When Lu3BiO3 in C2/m is calculated with DFT-r2SCAN, the C11 is 176 GPa, the C12 is 81.8 GPa, the C13 is 67.4 GPa, the C22 is 214 GPa, the C23 is 89.0 GPa and the C33 is 157 GPa. We ran r2SCAN+rVV10 on C18H16MnN5O4 in P-1 and found that its ⟨q_Bader⟩(Mn) is 1.81 e, its ⟨q_Bader⟩(C) is 0.28 e, its ⟨q_Bader⟩(O) is -1.16 e, its ⟨q_Bader⟩(N) is -0.67 e and its ⟨q_Bader⟩(H) is 0.07 e. We ran r2SCAN + SOC on C16H14N2O3S2 in P-1 and found that its valence-band spin-splitting energy is 0.00 meV, its valence-band spin-splitting strength α_v is 0.00 eV Å, its spin-orbit-induced spin splitting in the conduction band is 0.00 meV and its conduction-band spin-splitting coefficient α is 0.00 eV Å. When Tm3Os in Pnma is calculated with DFT-r2SCAN (remark: metallic, and in good metals electrons carry most of the heat), the Wiedemann–Franz estimate of κ_e at room temperature is 6.9 W m-1 K-1, the B/G ratio is 2.13, the longitudinal acoustic velocity is 3.25 km/s, the transverse elastic wave velocity v_t is 1.75 km/s, the Debye sound velocity v_D is 1.95 km/s, the T_D is 199 K and the minimal lattice thermal conductivity (k_min) is 0.44 W m-1 K-1. When La5In3 in I4/mcm is calculated with DFT-r2SCAN, the density of states at the Fermi energy is 0.79 per eV per atom. When GePTe in Pnna is calculated with r2SCAN+rVV10, the average Bader volume of Ge is 18.1 Å3, the average Bader volume of P is 27.6 Å3 and the average Bader volume of Te is 40.9 Å3. When La2Tc2Cl in P6_3/mmc is calculated with r2SCAN+rVV10, the mean imaginary part of the interband dielectric function from 800 to 2500 nm is 22. When Ti6MnSb2 in P-62m is calculated with DFT-r2SCAN, the maximum local spin magnetic moment μ_spin within a sphere is 2.28 μ_B. When TiIBr2 in Amm2 is calculated with r2SCAN+U+rVV10, the maximum local spin magnetic moment μ_spin within a sphere is 0.82 μ_B and the altermagnetic stabilisation energy, min E_other − min E_AM is -0.5 meV per magnetic atom. When NiRhCuZn in F-43m is calculated with DFT-r2SCAN, the mean atomic spin moment of nickel including its induced spin density is 0.63 μ_B. We ran DFT-r2SCAN on Pb(HF2)2 in Fddd and found that its ⟨q_Bader⟩(Pb) is 1.68 e, its ⟨q_Bader⟩(H) is 0.74 e and its ⟨q_Bader⟩(F) is -0.79 e. When Sc3Rh2Ag in P4/mmm is calculated with DFT-r2SCAN, the EFG V_zz (Rh) is 0.47 ×10²¹ V/m², the asymmetry parameter of the electric field gradient at Rh is 0.00, the EFG V_zz (Ag) is 1.48 ×10²¹ V/m² and the asymmetry parameter of the electric field gradient at Ag is 0.00. We ran r2SCAN+rVV10 on MnTi2Se6 in C2/m and found that its logarithmic derivative of the magnetic moment with respect to volume is 0.07 and its bulk modulus −V(∂P/∂V) is 28.1 GPa. When YAgO2 in P63/mmc is calculated with DFT-r2SCAN, the ⟨q_Bader⟩(Ag) is 0.48 e, the ⟨q_Bader⟩(Y) is 2.23 e and the ⟨q_Bader⟩(O) is -1.35 e. When Rb4GaBr5 in I4 is calculated with r2SCAN+rVV10, the electron effective mass m_e* along the c direction is 0.24 m_0. We ran r2SCAN+rVV10 on SrMg5Bi4 in P-3m1 and found that its bulk elastic modulus is 40 GPa. When NaCaHgBi in F-43m is calculated with r2SCAN+rVV10, the electron effective mass m* is 0.17 m_0. When Sr2Pt3Zn4Ga in P-4m2 is calculated with DFT-r2SCAN, the 4p orbital population per Ga atom (occupied states) is 2.9 and the occupied Ga 4p band center relative to the Fermi level is -2.83 eV. When NaBa3MoO6 in C2/c is calculated with r2SCAN+U, the m*_DOS (electrons) is 1.1 m_0, the conduction-band effective DOS at room temperature is 2.9e+19 cm^-3, the energy difference from the first conduction band to the next with the same spin is 0.22 eV, the exchange splitting between the conduction band minima of the two spin channels is 0.43 eV, the hole effective mass is 9.0 m_0 and the hole DOS effective mass is 7.3 m_0. When RbSbSe2 in P-1 is calculated with r2SCAN+rVV10, the rate of change of the band gap with pressure is -75.8 meV/GPa, the theoretical volumetric deformation potential of the energy gap is 1.43 eV, the theoretical a_V (lowest direct gap) is 1.81 eV and the bulk modulus −V(∂P/∂V) is 18.8 GPa. We ran DFT-r2SCAN on K2PdO2 in Immm and found that its m*_DOS (electrons) is 12 m_0, its conduction-band effective DOS at room temperature is 1e+21 cm^-3, its splitting between the lowest and second-lowest conduction bands is 2.47 eV, its hole effective mass is 2.4 m_0, its hole DOS effective mass is 7.5 m_0 and its effective valence band density of states (300 K) is 5.1e+20 cm^-3. We ran DFT-r2SCAN on Zr2Ge in I4/mcm and found that its nearest-neighbour Ge–Ge distance is 2.70 angstrom and its nearest-neighbour Zr–Ge distance is 2.86 angstrom. We ran r2SCAN+rVV10 on TaNiTe2 in P3m1 and found that its abs(m_spin) on Ta (SOC) is 0.26 μ_B and its net spin magnetic moment including spin–orbit interaction is 0.59 μB per formula unit. When CuCr2PuO8 in Cmmm is calculated with r2SCAN+U, the E_form is -2.0 eV/atom.